Simulation summary

Compound	Case	Method	Shortest Cu–Rh interatomic distance involving the solute [Å]	Bader charge of solute Cu [e]	Atomic volume of the Cu solute (Voronoi) [Å³]
Cu at the Σ5 symmetric tilt grain boundary on the (210) plane with [001] tilt axis in fcc Rh	most stable site, one solute atom per 0.81 nm²	r²SCAN	2.37	0.19	14.2